First-principles data

| crystal | symmetry | case | method | density of states within about 0.4 eV of the Fermi level [states/eV per atom] |
|---|---|---|---|---|
| hexagonal Ni$_{2}$Si$_{3}$ | P6$_{3}$/mmc, hexagonal | cobalt replacing nickel, 1 in 12 | r²SCAN+rVV10 | 0.277 |
| tetragonal Nb$_{3}$In | P4/mmm, tetragonal | neutral missing indium atom, 32-atom cell | HSE06 | 0.498 |